First-principles data

crystal & space group & case & functional & remark & result \\
\hline
HfNbC$_2$ & R$\bar{3}$m & (10$\bar{1}$4) surface plane & r²SCAN & - & r2SCAN-calculated hydrogen adsorption energy ΔE_H -0.04 eV \\
Sm$_2$Ta$_3$O$_8$S$_2$ & Pnnm & - & r²SCAN & - & G 75 GPa; Young's modulus 194 GPa \\
AgSbTeO$_6$ & P$\bar{3}$1c & (0001) surface plane & r²SCAN & may be polar & surface energy per unit area 0.7 J m-2 \\
Mg3In2S6 & C2/m & - & r²SCAN & - & B$_0$ 62 GPa \\
Sc$_7$In$_8$NbF$_{48}$ & R$\bar{3}$ & - & r²SCAN & the magnetic order is undecided & net spin moment 0.0 μB per atom \\
CuIn$_2$AsS$_2$ & I$\bar{4}$m2 & - & r2SCAN+rVV10 & - & equilibrium crystal shape (ECS) elongation 1; Wulff shape flatness 1.62; relative area of the most exposed facet family in the Wulff construction 42 %; Wulff-shape surface energy Σγ_hkl A$_{hkl}$/ΣA_hkl 0.59 J m-2; E$_{form}$ (5 nm NP) -0.394 eV/atom; equilibrium morphology sphericity 0.89 \\
rutile TiO2 & P42/mnm & interstitial Ni & r2SCAN, against HSE06's band edges & - & donor ionization energy 0.31 eV; depth of the deepest CTL from the closest band edge 1.59 eV \\
Y$_2$HfN & Immm & - & r²SCAN & - & equilibrium crystal shape (ECS) elongation 1.05; Wulff shape flatness 1.418; relative area of the most exposed facet family in the Wulff construction 26 %; Wulff-shape surface energy Σγ_hkl A$_{hkl}$/ΣA_hkl 1.35 J m-2; E$_{form}$ (5 nm NP) -0.676 eV/atom; equilibrium morphology sphericity 0.92 \\